Relaxed structures from a DFT study of the reaction Te (adatom) + Si (top layer) → Te (top layer) + Si (adatom) (an adatom's exchange into the top layer) on clean Si0.75Ge0.25(001)-2×1, strained to the lattice of Si (−1.0%)

They can include metastable forms and reference structures, such as a clean host or a free molecule. Learned potentials proposed many of the starting structures, and made any amorphous part.

A slab (Ge27H32Si85Te), relaxed in r2SCAN+rVV10 with the first 64 atoms held:
145
Lattice="15.3748 0 0 0 15.3748 0 0 0 25" pbc="T T F"
H 1.922 0.796 6.033
H 5.766 0.796 6.033
H 9.609 0.796 6.033
H 13.453 0.758 6
H 1.922 3.047 6.033
H 5.766 3.047 6.033
H 9.609 3.047 6.033
H 13.453 3.085 6
H 1.922 4.64 6.033
H 5.766 4.64 6.033
H 9.609 4.602 6
H 13.453 4.602 6
H 1.922 6.891 6.033
H 5.766 6.891 6.033
H 9.609 6.929 6
H 13.453 6.929 6
H 1.922 8.446 6
H 5.766 8.483 6.033
H 9.609 8.483 6.033
H 13.453 8.483 6.033
H 5.766 10.735 6.033
H 9.609 10.735 6.033
H 13.453 10.735 6.033
H 1.922 10.773 6
H 1.922 12.327 6.033
H 5.766 12.327 6.033
H 9.609 12.327 6.033
H 13.453 12.327 6.033
H 1.922 14.579 6.033
H 5.766 14.579 6.033
H 9.609 14.579 6.033
H 13.453 14.579 6.033
Si 1.922 1.922 7.009
Si 5.766 1.922 7.009
Si 9.609 1.922 7.009
Ge 13.453 1.922 7.009
Si 1.922 5.766 7.009
Si 5.766 5.766 7.009
Ge 9.609 5.766 7.009
Ge 13.453 5.766 7.009
Ge 1.922 9.609 7.009
Si 5.766 9.609 7.009
Si 9.609 9.609 7.009
Si 13.453 9.609 7.009
Si 1.922 13.453 7.009
Si 5.766 13.453 7.009
Si 9.609 13.453 7.009
Si 13.453 13.453 7.009
Si 0 1.922 8.391
Ge 3.844 1.922 8.391
Si 7.687 1.922 8.391
Si 11.531 1.922 8.391
Ge 0 5.766 8.391
Si 3.844 5.766 8.391
Si 7.687 5.766 8.391
Si 11.531 5.766 8.391
Si 0 9.609 8.391
Si 3.844 9.609 8.391
Si 7.687 9.609 8.391
Si 11.531 9.609 8.391
Ge 0 13.453 8.391
Ge 3.844 13.453 8.391
Si 7.687 13.453 8.391
Si 11.531 13.453 8.391
Si 7.606 3.847 9.74
Si 11.559 3.844 9.74
Si 3.891 7.688 9.746
Si 7.668 11.53 9.747
Si 11.535 11.53 9.742
Ge 3.899 -0.001 9.837
Si 7.671 0.003 9.756
Ge 11.581 0.001 9.796
Si 15.356 0.027 9.771
Si 15.321 3.817 9.776
Si 3.843 3.867 9.773
Si 0.023 7.713 9.761
Ge 7.674 7.68 9.793
Ge 11.575 7.685 9.785
Si 3.843 11.509 9.766
Si 15.343 11.506 9.77
Si 1.963 7.695 11.045
Si 9.601 11.521 11.046
Si 1.904 0.01 11.079
Si 1.889 3.837 11.056
Ge 9.574 3.84 11.053
Si 9.634 7.676 11.124
Si 1.903 11.531 11.058
Si 9.591 15.373 11.078
Si 13.51 0.011 11.245
Si 13.422 3.811 11.206
Si 5.73 3.85 11.197
Si 5.75 7.678 11.211
Ge 13.43 11.53 11.241
Ge 5.756 11.553 11.227
Si 5.832 15.366 11.247
Ge 13.532 7.71 11.259
Si 1.909 1.922 12.401
Si 9.595 1.903 12.427
Si 1.915 5.768 12.374
Si 1.921 9.61 12.393
Si 9.659 9.614 12.405
Si 9.623 13.444 12.374
Si 1.921 13.462 12.391
Si 9.63 5.759 12.455
Si 13.411 1.922 12.633
Si 13.498 13.489 12.648
Ge 5.732 1.935 12.658
Ge 13.476 5.72 12.688
Ge 5.736 5.766 12.665
Ge 5.751 9.571 12.682
Si 13.463 9.614 12.716
Si 5.763 13.486 12.67
Si 3.694 1.83 13.947
Si 11.422 1.837 13.922
Si 3.693 5.875 13.941
Si 11.439 9.499 13.944
Si 7.821 9.606 13.919
Si 0.114 9.723 13.943
Si 0.109 13.339 13.926
Si 7.795 13.46 13.894
Si 3.739 13.603 13.911
Ge 11.458 13.581 13.923
Ge 0.045 2.026 13.965
Ge 7.768 2.056 14.04
Si 0.15 5.654 13.955
Ge 7.789 5.664 14.043
Si 11.448 5.866 13.982
Si 3.706 9.453 13.954
Si 8.762 0.04 14.705
Si 2.819 3.853 14.676
Si 10.583 3.854 14.725
Si 1.003 7.696 14.68
Si 8.794 7.672 14.738
Ge 2.874 11.538 14.729
Si 0.977 15.351 14.702
Si 8.532 11.541 15.004
Si 10.862 11.521 14.986
Si 10.97 0.043 15.44
Si 3.213 7.667 15.431
Si 11.009 7.699 15.437
Si 0.579 11.538 15.418
Ge 3.264 0.009 15.541
Si 0.621 3.872 15.457
Ge 8.329 3.85 15.691
Te 9.678 11.537 17.237

A slab (Ge27H32Si85Te), relaxed in r2SCAN+rVV10 with the first 64 atoms held:
145
Lattice="15.3748 0 0 0 15.3748 0 0 0 25" pbc="T T F"
H 1.922 0.796 6.033
H 5.766 0.796 6.033
H 9.609 0.796 6.033
H 13.453 0.758 6
H 1.922 3.047 6.033
H 5.766 3.047 6.033
H 9.609 3.047 6.033
H 13.453 3.085 6
H 1.922 4.64 6.033
H 5.766 4.64 6.033
H 9.609 4.602 6
H 13.453 4.602 6
H 1.922 6.891 6.033
H 5.766 6.891 6.033
H 9.609 6.929 6
H 13.453 6.929 6
H 1.922 8.446 6
H 5.766 8.483 6.033
H 9.609 8.483 6.033
H 13.453 8.483 6.033
H 5.766 10.735 6.033
H 9.609 10.735 6.033
H 13.453 10.735 6.033
H 1.922 10.773 6
H 1.922 12.327 6.033
H 5.766 12.327 6.033
H 9.609 12.327 6.033
H 13.453 12.327 6.033
H 1.922 14.579 6.033
H 5.766 14.579 6.033
H 9.609 14.579 6.033
H 13.453 14.579 6.033
Si 1.922 1.922 7.009
Si 5.766 1.922 7.009
Si 9.609 1.922 7.009
Ge 13.453 1.922 7.009
Si 1.922 5.766 7.009
Si 5.766 5.766 7.009
Ge 9.609 5.766 7.009
Ge 13.453 5.766 7.009
Ge 1.922 9.609 7.009
Si 5.766 9.609 7.009
Si 9.609 9.609 7.009
Si 13.453 9.609 7.009
Si 1.922 13.453 7.009
Si 5.766 13.453 7.009
Si 9.609 13.453 7.009
Si 13.453 13.453 7.009
Si 0 1.922 8.391
Ge 3.844 1.922 8.391
Si 7.687 1.922 8.391
Si 11.531 1.922 8.391
Ge 0 5.766 8.391
Si 3.844 5.766 8.391
Si 7.687 5.766 8.391
Si 11.531 5.766 8.391
Si 0 9.609 8.391
Si 3.844 9.609 8.391
Si 7.687 9.609 8.391
Si 11.531 9.609 8.391
Ge 0 13.453 8.391
Ge 3.844 13.453 8.391
Si 7.687 13.453 8.391
Si 11.531 13.453 8.391
Si 7.599 3.848 9.74
Si 11.564 3.843 9.744
Si 7.642 11.53 9.738
Si 11.543 11.53 9.725
Si 15.365 11.506 9.748
Si 0.011 0.031 9.76
Ge 11.562 0.001 9.79
Si 15.33 3.817 9.773
Si 3.844 3.867 9.774
Si 0.05 7.708 9.752
Si 3.887 7.695 9.767
Ge 7.647 7.691 9.818
Ge 11.552 7.685 9.78
Si 3.847 11.509 9.759
Si 7.65 15.369 9.781
Ge 3.897 15.367 9.856
Ge 9.57 3.841 11.046
Si 1.914 11.525 11.042
Si 9.59 11.52 10.996
Si 1.893 3.834 11.058
Si 1.965 7.707 11.082
Si 9.616 7.682 11.145
Si 1.908 15.359 11.115
Si 9.579 15.371 11.1
Si 13.515 0.054 11.177
Si 13.435 3.809 11.203
Si 5.728 3.853 11.207
Ge 13.534 7.66 11.191
Ge 13.451 11.528 11.192
Ge 5.748 11.559 11.244
Si 5.732 7.721 11.276
Si 5.819 15.331 11.31
Si 1.913 1.921 12.406
Si 9.597 1.913 12.44
Si 1.915 5.758 12.386
Si 1.973 9.639 12.406
Si 9.672 9.664 12.406
Si 1.977 13.418 12.403
Si 9.634 13.396 12.371
Si 9.627 5.753 12.463
Si 13.534 13.532 12.52
Si 13.442 1.921 12.624
Si 13.498 9.566 12.589
Ge 5.716 1.936 12.676
Ge 13.503 5.714 12.68
Ge 5.72 5.772 12.683
Ge 5.672 9.641 12.778
Si 5.694 13.434 12.76
Si 11.525 9.503 13.842
Si 0.092 9.64 13.837
Si 0.088 13.408 13.823
Ge 11.539 13.572 13.816
Si 11.452 1.844 13.907
Si 3.679 1.835 13.971
Ge 0.063 2.018 13.978
Si 0.16 5.637 13.972
Si 3.681 5.881 13.971
Si 11.471 5.852 13.959
Si 7.829 9.683 13.981
Si 3.649 13.387 14.046
Si 7.804 13.396 13.954
Ge 7.762 2.052 14.053
Ge 7.783 5.674 14.057
Si 3.597 9.711 14.095
Si 8.796 0.019 14.653
Si 10.608 3.849 14.744
Si 2.808 3.86 14.697
Si 1.012 7.674 14.699
Si 8.83 7.701 14.68
Si 1.02 15.354 14.713
Si 8.957 11.547 14.834
Si 11.523 11.518 15.005
Si 0.386 11.53 15.168
Si 11.007 0.004 15.359
Si 3.21 7.733 15.37
Si 11.043 7.727 15.353
Si 0.605 3.861 15.481
Ge 3.285 15.339 15.516
Ge 8.35 3.853 15.706
Ge 3.057 11.567 15.686
Te 13.546 11.509 16.691

A slab (Ge27H32Si85Te), relaxed in r2SCAN+rVV10 with the first 64 atoms held:
145
Lattice="15.3748 0 0 0 15.3748 0 0 0 25" pbc="T T F"
H 1.922 0.796 6.033
H 5.766 0.796 6.033
H 9.609 0.796 6.033
H 13.453 0.758 6
H 1.922 3.047 6.033
H 5.766 3.047 6.033
H 9.609 3.047 6.033
H 13.453 3.085 6
H 1.922 4.64 6.033
H 5.766 4.64 6.033
H 9.609 4.602 6
H 13.453 4.602 6
H 1.922 6.891 6.033
H 5.766 6.891 6.033
H 9.609 6.929 6
H 13.453 6.929 6
H 1.922 8.446 6
H 5.766 8.483 6.033
H 9.609 8.483 6.033
H 13.453 8.483 6.033
H 5.766 10.735 6.033
H 9.609 10.735 6.033
H 13.453 10.735 6.033
H 1.922 10.773 6
H 1.922 12.327 6.033
H 5.766 12.327 6.033
H 9.609 12.327 6.033
H 13.453 12.327 6.033
H 1.922 14.579 6.033
H 5.766 14.579 6.033
H 9.609 14.579 6.033
H 13.453 14.579 6.033
Si 1.922 1.922 7.009
Si 5.766 1.922 7.009
Si 9.609 1.922 7.009
Ge 13.453 1.922 7.009
Si 1.922 5.766 7.009
Si 5.766 5.766 7.009
Ge 9.609 5.766 7.009
Ge 13.453 5.766 7.009
Ge 1.922 9.609 7.009
Si 5.766 9.609 7.009
Si 9.609 9.609 7.009
Si 13.453 9.609 7.009
Si 1.922 13.453 7.009
Si 5.766 13.453 7.009
Si 9.609 13.453 7.009
Si 13.453 13.453 7.009
Si 0 1.922 8.391
Ge 3.844 1.922 8.391
Si 7.687 1.922 8.391
Si 11.531 1.922 8.391
Ge 0 5.766 8.391
Si 3.844 5.766 8.391
Si 7.687 5.766 8.391
Si 11.531 5.766 8.391
Si 0 9.609 8.391
Si 3.844 9.609 8.391
Si 7.687 9.609 8.391
Si 11.531 9.609 8.391
Ge 0 13.453 8.391
Ge 3.844 13.453 8.391
Si 7.687 13.453 8.391
Si 11.531 13.453 8.391
Si 7.648 3.846 9.737
Si 11.6 3.841 9.733
Si 7.696 11.531 9.735
Si 11.568 11.534 9.735
Si 7.632 0.002 9.761
Ge 11.551 -0.001 9.797
Si 15.325 0.025 9.783
Si 15.358 3.815 9.772
Si 3.882 3.867 9.77
Si 3.851 7.691 9.754
Ge 7.617 7.684 9.796
Ge 11.529 7.689 9.784
Si 15.369 7.715 9.773
Si 0.009 11.508 9.757
Si 3.884 11.508 9.762
Ge 3.854 15.369 9.85
Si 1.934 3.84 11.048
Ge 9.63 3.848 11.044
Si 1.946 11.521 11.042
Si 9.636 11.532 11.025
Si 9.553 -0.001 11.073
Si 1.922 7.694 11.07
Si 9.574 7.695 11.115
Si 1.855 15.371 11.114
Si 5.783 3.847 11.189
Si 13.468 3.801 11.198
Si 5.693 7.689 11.236
Ge 13.479 11.544 11.215
Ge 5.808 11.55 11.221
Si 13.464 0.01 11.259
Ge 13.476 7.716 11.259
Si 5.784 15.351 11.261
Si 1.909 1.937 12.406
Si 9.612 1.907 12.412
Si 1.933 5.754 12.383
Si 9.628 5.777 12.433
Si 1.959 9.625 12.397
Si 9.625 9.638 12.397
Si 1.935 13.421 12.409
Si 9.604 13.441 12.367
Si 13.415 1.925 12.65
Ge 5.729 1.935 12.656
Ge 5.712 5.747 12.661
Ge 13.435 5.712 12.67
Ge 5.761 9.596 12.704
Si 13.435 9.647 12.69
Si 5.795 13.466 12.686
Si 13.508 13.476 12.652
Si 11.425 2.048 13.939
Si 3.696 2.076 13.948
Si 3.679 5.643 13.947
Si 0.113 5.752 13.912
Si 0.094 9.641 13.892
Si 11.426 9.73 13.943
Si 3.768 13.318 13.922
Ge 11.468 13.353 13.931
Si 7.823 13.532 13.931
Ge 0.054 1.818 13.988
Ge 7.784 1.783 13.992
Si 11.416 5.641 13.982
Ge 7.781 5.907 13.99
Si 7.83 9.507 13.957
Si 3.71 9.722 13.964
Si 0.116 13.55 13.958
Si 10.54 0.022 14.676
Si 1.069 3.81 14.749
Si 10.566 7.694 14.682
Si 8.71 11.519 14.675
Si 1.056 11.584 14.727
Ge 2.872 15.363 14.726
Ge 8.72 3.843 14.849
Si 0.813 7.703 14.989
Si 3.15 7.686 14.973
Si 10.925 11.515 15.447
Si 8.338 15.299 15.444
Si 11.042 3.831 15.479
Si 3.281 3.857 15.459
Si 8.365 7.749 15.451
Si 0.584 15.33 15.463
Ge 3.33 11.536 15.569
Te 1.956 7.696 17.22

A slab (Ge27H32Si85Te), relaxed in r2SCAN+rVV10 with the first 64 atoms held:
145
Lattice="15.3748 0 0 0 15.3748 0 0 0 25" pbc="T T F"
H 1.922 0.796 6.033
H 5.766 0.796 6.033
H 9.609 0.796 6.033
H 13.453 0.758 6
H 1.922 3.047 6.033
H 5.766 3.047 6.033
H 9.609 3.047 6.033
H 13.453 3.085 6
H 1.922 4.64 6.033
H 5.766 4.64 6.033
H 9.609 4.602 6
H 13.453 4.602 6
H 1.922 6.891 6.033
H 5.766 6.891 6.033
H 9.609 6.929 6
H 13.453 6.929 6
H 1.922 8.446 6
H 5.766 8.483 6.033
H 9.609 8.483 6.033
H 13.453 8.483 6.033
H 5.766 10.735 6.033
H 9.609 10.735 6.033
H 13.453 10.735 6.033
H 1.922 10.773 6
H 1.922 12.327 6.033
H 5.766 12.327 6.033
H 9.609 12.327 6.033
H 13.453 12.327 6.033
H 1.922 14.579 6.033
H 5.766 14.579 6.033
H 9.609 14.579 6.033
H 13.453 14.579 6.033
Si 1.922 1.922 7.009
Si 5.766 1.922 7.009
Si 9.609 1.922 7.009
Ge 13.453 1.922 7.009
Si 1.922 5.766 7.009
Si 5.766 5.766 7.009
Ge 9.609 5.766 7.009
Ge 13.453 5.766 7.009
Ge 1.922 9.609 7.009
Si 5.766 9.609 7.009
Si 9.609 9.609 7.009
Si 13.453 9.609 7.009
Si 1.922 13.453 7.009
Si 5.766 13.453 7.009
Si 9.609 13.453 7.009
Si 13.453 13.453 7.009
Si 0 1.922 8.391
Ge 3.844 1.922 8.391
Si 7.687 1.922 8.391
Si 11.531 1.922 8.391
Ge 0 5.766 8.391
Si 3.844 5.766 8.391
Si 7.687 5.766 8.391
Si 11.531 5.766 8.391
Si 0 9.609 8.391
Si 3.844 9.609 8.391
Si 7.687 9.609 8.391
Si 11.531 9.609 8.391
Ge 0 13.453 8.391
Ge 3.844 13.453 8.391
Si 7.687 13.453 8.391
Si 11.531 13.453 8.391
Si 7.65 3.847 9.742
Si 11.605 3.844 9.739
Si 3.851 7.69 9.748
Si 7.695 11.53 9.741
Si 11.558 11.531 9.745
Si 7.635 0.002 9.761
Ge 11.549 0.002 9.79
Si 15.326 0.027 9.776
Si 15.358 3.817 9.778
Si 3.886 3.868 9.769
Ge 7.624 7.684 9.795
Ge 11.53 7.685 9.776
Si 15.358 7.712 9.761
Si 0.01 11.506 9.763
Si 3.891 11.508 9.765
Ge 3.855 15.371 9.845
Si 1.94 3.84 11.046
Si 1.911 7.695 11.047
Si 1.954 11.519 11.043
Si 9.626 11.531 11.047
Ge 9.634 3.848 11.052
Si 9.585 7.69 11.112
Si 1.855 15.372 11.104
Si 9.558 15.373 11.073
Si 13.463 0.021 11.242
Si 5.781 3.85 11.194
Si 13.47 3.812 11.216
Si 5.693 7.688 11.222
Ge 13.472 7.701 11.248
Ge 5.807 11.549 11.237
Ge 13.475 11.534 11.224
Si 5.781 15.354 11.255
Si 1.904 1.934 12.4
Si 9.604 1.904 12.416
Si 1.902 5.766 12.371
Si 9.623 5.779 12.439
Si 1.929 9.612 12.392
Si 9.593 9.621 12.4
Si 1.929 13.426 12.4
Si 9.563 13.451 12.378
Si 13.52 13.488 12.628
Ge 5.725 1.937 12.656
Si 13.407 1.923 12.651
Ge 13.453 5.725 12.7
Ge 5.713 5.761 12.659
Ge 5.77 9.571 12.706
Si 13.48 9.618 12.687
Si 5.79 13.482 12.69
Si 3.69 2.077 13.942
Si 11.417 2.059 13.947
Si 3.675 5.655 13.942
Si 0.134 5.876 13.947
Si 0.115 9.513 13.931
Si 11.45 9.595 13.896
Si 3.759 13.324 13.91
Si 0.114 13.545 13.942
Ge 11.478 13.474 13.893
Si 7.81 13.553 13.939
Ge 0.049 1.829 13.977
Ge 7.776 1.791 13.998
Si 11.415 5.628 13.994
Ge 7.777 5.913 14.003
Si 7.838 9.505 13.958
Si 3.713 9.707 13.96
Si 10.477 0.075 14.704
Si 1.013 3.864 14.718
Si 10.501 7.636 14.715
Si 2.816 7.691 14.678
Si 0.987 11.532 14.69
Ge 2.864 15.366 14.73
Ge 8.712 3.848 14.852
Si 8.372 11.535 14.977
Si 10.699 11.514 15.003
Si 3.231 3.862 15.436
Si 0.601 7.699 15.401
Si 11.034 3.83 15.492
Si 8.311 7.756 15.483
Ge 3.275 11.537 15.537
Si 0.573 15.332 15.455
Si 8.285 15.31 15.47
Te 9.557 11.535 17.233

A slab (Ge27H32Si85Te), relaxed in r2SCAN+rVV10 with the first 64 atoms held:
145
Lattice="15.3748 0 0 0 15.3748 0 0 0 25" pbc="T T F"
H 1.922 0.796 6.033
H 5.766 0.796 6.033
H 9.609 0.796 6.033
H 13.453 0.758 6
H 1.922 3.047 6.033
H 5.766 3.047 6.033
H 9.609 3.047 6.033
H 13.453 3.085 6
H 1.922 4.64 6.033
H 5.766 4.64 6.033
H 9.609 4.602 6
H 13.453 4.602 6
H 1.922 6.891 6.033
H 5.766 6.891 6.033
H 9.609 6.929 6
H 13.453 6.929 6
H 1.922 8.446 6
H 5.766 8.483 6.033
H 9.609 8.483 6.033
H 13.453 8.483 6.033
H 5.766 10.735 6.033
H 9.609 10.735 6.033
H 13.453 10.735 6.033
H 1.922 10.773 6
H 1.922 12.327 6.033
H 5.766 12.327 6.033
H 9.609 12.327 6.033
H 13.453 12.327 6.033
H 1.922 14.579 6.033
H 5.766 14.579 6.033
H 9.609 14.579 6.033
H 13.453 14.579 6.033
Si 1.922 1.922 7.009
Si 5.766 1.922 7.009
Si 9.609 1.922 7.009
Ge 13.453 1.922 7.009
Si 1.922 5.766 7.009
Si 5.766 5.766 7.009
Ge 9.609 5.766 7.009
Ge 13.453 5.766 7.009
Ge 1.922 9.609 7.009
Si 5.766 9.609 7.009
Si 9.609 9.609 7.009
Si 13.453 9.609 7.009
Si 1.922 13.453 7.009
Si 5.766 13.453 7.009
Si 9.609 13.453 7.009
Si 13.453 13.453 7.009
Si 0 1.922 8.391
Ge 3.844 1.922 8.391
Si 7.687 1.922 8.391
Si 11.531 1.922 8.391
Ge 0 5.766 8.391
Si 3.844 5.766 8.391
Si 7.687 5.766 8.391
Si 11.531 5.766 8.391
Si 0 9.609 8.391
Si 3.844 9.609 8.391
Si 7.687 9.609 8.391
Si 11.531 9.609 8.391
Ge 0 13.453 8.391
Ge 3.844 13.453 8.391
Si 7.687 13.453 8.391
Si 11.531 13.453 8.391
Si 7.648 3.844 9.735
Si 11.602 3.843 9.739
Si 7.697 11.531 9.734
Si 11.571 11.531 9.74
Si 7.634 0.002 9.763
Ge 11.547 -0.001 9.796
Si 15.323 0.025 9.78
Si 15.359 3.816 9.773
Si 3.881 3.865 9.764
Si 3.851 7.691 9.752
Ge 7.637 7.685 9.8
Ge 11.53 7.689 9.785
Si 15.35 7.715 9.769
Si 0.01 11.507 9.759
Si 3.882 11.511 9.756
Ge 3.858 15.37 9.85
Si 1.939 3.838 11.044
Ge 9.625 3.848 11.045
Si 1.909 7.696 11.049
Si 1.952 11.52 11.042
Si 9.633 11.527 11.028
Si 9.588 7.69 11.136
Si 1.855 15.371 11.105
Si 9.552 15.372 11.08
Si 5.777 3.839 11.18
Si 13.475 3.811 11.206
Si 5.704 7.687 11.22
Ge 13.486 11.536 11.224
Ge 5.801 11.562 11.211
Si 13.46 0.012 11.254
Ge 13.466 7.716 11.272
Si 5.788 15.352 11.266
Si 1.908 1.934 12.4
Si 9.615 1.908 12.416
Si 1.904 5.763 12.369
Si 9.657 5.762 12.441
Si 1.924 9.615 12.393
Si 9.659 9.641 12.406
Si 1.933 13.425 12.401
Si 9.607 13.436 12.372
Si 13.414 1.926 12.644
Ge 5.699 5.748 12.639
Si 13.507 13.479 12.645
Ge 5.732 1.938 12.663
Ge 13.46 5.712 12.693
Ge 5.739 9.598 12.676
Si 13.453 9.647 12.713
Si 5.798 13.466 12.693
Si 11.431 2.05 13.944
Si 3.694 2.08 13.943
Si 3.674 5.65 13.939
Si 0.136 5.873 13.941
Si 0.107 9.522 13.93
Si 7.807 9.628 13.916
Si 11.435 9.735 13.948
Si 3.764 13.322 13.914
Ge 11.474 13.359 13.936
Si 0.115 13.543 13.942
Si 7.827 13.545 13.944
Ge 0.054 1.83 13.976
Ge 7.788 1.771 14.003
Si 11.426 5.641 13.976
Ge 7.767 5.775 13.966
Si 3.704 9.717 13.963
Si 10.542 0.026 14.677
Si 1.018 3.865 14.719
Si 2.821 7.691 14.67
Si 0.991 11.532 14.695
Si 8.768 11.572 14.704
Ge 2.87 15.369 14.728
Ge 8.786 3.786 14.882
Si 8.566 7.735 15.034
Si 10.899 7.696 14.98
Si 3.237 3.862 15.441
Si 0.607 7.702 15.388
Si 11.098 3.839 15.493
Ge 3.279 11.542 15.547
Si 10.973 11.518 15.465
Si 0.581 15.331 15.452
Si 8.339 15.3 15.461
Te 9.735 7.745 17.247

A slab (Ge27H32Si85Te), relaxed in r2SCAN+rVV10 with the first 64 atoms held:
145
Lattice="15.3748 0 0 0 15.3748 0 0 0 25" pbc="T T F"
H 1.922 0.796 6.033
H 5.766 0.796 6.033
H 9.609 0.796 6.033
H 13.453 0.758 6
H 1.922 3.047 6.033
H 5.766 3.047 6.033
H 9.609 3.047 6.033
H 13.453 3.085 6
H 1.922 4.64 6.033
H 5.766 4.64 6.033
H 9.609 4.602 6
H 13.453 4.602 6
H 1.922 6.891 6.033
H 5.766 6.891 6.033
H 9.609 6.929 6
H 13.453 6.929 6
H 1.922 8.446 6
H 5.766 8.483 6.033
H 9.609 8.483 6.033
H 13.453 8.483 6.033
H 5.766 10.735 6.033
H 9.609 10.735 6.033
H 13.453 10.735 6.033
H 1.922 10.773 6
H 1.922 12.327 6.033
H 5.766 12.327 6.033
H 9.609 12.327 6.033
H 13.453 12.327 6.033
H 1.922 14.579 6.033
H 5.766 14.579 6.033
H 9.609 14.579 6.033
H 13.453 14.579 6.033
Si 1.922 1.922 7.009
Si 5.766 1.922 7.009
Si 9.609 1.922 7.009
Ge 13.453 1.922 7.009
Si 1.922 5.766 7.009
Si 5.766 5.766 7.009
Ge 9.609 5.766 7.009
Ge 13.453 5.766 7.009
Ge 1.922 9.609 7.009
Si 5.766 9.609 7.009
Si 9.609 9.609 7.009
Si 13.453 9.609 7.009
Si 1.922 13.453 7.009
Si 5.766 13.453 7.009
Si 9.609 13.453 7.009
Si 13.453 13.453 7.009
Si 0 1.922 8.391
Ge 3.844 1.922 8.391
Si 7.687 1.922 8.391
Si 11.531 1.922 8.391
Ge 0 5.766 8.391
Si 3.844 5.766 8.391
Si 7.687 5.766 8.391
Si 11.531 5.766 8.391
Si 0 9.609 8.391
Si 3.844 9.609 8.391
Si 7.687 9.609 8.391
Si 11.531 9.609 8.391
Ge 0 13.453 8.391
Ge 3.844 13.453 8.391
Si 7.687 13.453 8.391
Si 11.531 13.453 8.391
Si 3.89 7.689 9.749
Si 7.658 11.526 9.732
Si 11.563 11.515 9.719
Ge 3.9 0.006 9.828
Si 7.678 0.007 9.758
Ge 11.609 0.013 9.78
Si 15.368 0.027 9.772
Si 7.602 3.843 9.751
Si 11.536 3.838 9.76
Si 15.314 3.815 9.777
Si 3.846 3.863 9.782
Si 0.017 7.712 9.762
Ge 7.671 7.694 9.81
Ge 11.551 7.697 9.807
Si 3.836 11.503 9.753
Si 15.355 11.503 9.762
Si 9.627 0.069 11.048
Si 1.956 7.69 11.044
Si 9.62 11.511 10.978
Si 1.914 0.01 11.081
Si 1.883 3.835 11.055
Ge 9.549 3.823 11.1
Si 1.908 11.532 11.058
Si 5.823 0.009 11.234
Si 13.523 0.012 11.243
Si 5.732 3.826 11.219
Si 13.413 3.798 11.209
Si 5.745 7.676 11.226
Si 9.615 7.725 11.186
Ge 5.741 11.538 11.204
Ge 13.444 11.52 11.225
Ge 13.522 7.694 11.265
Si 9.681 13.454 12.2
Si 1.904 1.923 12.404
Si 1.901 5.765 12.376
Si 1.914 9.608 12.388
Si 1.942 13.46 12.394
Si 9.547 1.886 12.523
Si 9.598 5.777 12.465
Si 9.592 9.719 12.489
Si 13.394 1.911 12.645
Si 5.745 13.482 12.602
Si 13.532 13.471 12.621
Ge 5.762 1.915 12.712
Ge 13.461 5.702 12.698
Ge 5.721 5.753 12.668
Ge 5.733 9.577 12.695
Si 13.482 9.612 12.707
Si 7.859 13.462 13.587
Ge 11.477 13.573 13.848
Si 3.693 1.816 13.946
Si 3.679 5.864 13.94
Si 0.122 9.724 13.949
Si 0.127 13.336 13.921
Si 3.766 13.598 13.919
Si 11.423 1.775 13.964
Ge 0.038 2.018 13.965
Si 0.137 5.642 13.962
Si 11.412 5.788 13.966
Si 3.687 9.45 13.953
Si 11.482 9.457 13.981
Si 7.743 9.687 14.034
Ge 7.759 5.619 14.059
Ge 7.77 1.859 14.175
Si 2.819 3.836 14.68
Si 10.55 3.767 14.742
Si 0.99 7.685 14.684
Si 8.692 7.675 14.746
Ge 2.879 11.541 14.732
Si 10.701 11.511 14.658
Si 0.986 15.35 14.702
Si 8.375 11.737 15.055
Si 8.541 15.096 15.104
Si 10.924 7.638 15.381
Si 3.201 7.659 15.424
Si 0.58 11.541 15.427
Si 10.926 15.324 15.438
Ge 3.274 0.001 15.547
Si 0.62 3.86 15.458
Ge 8.313 3.79 15.703
Te 7.838 13.347 16.981
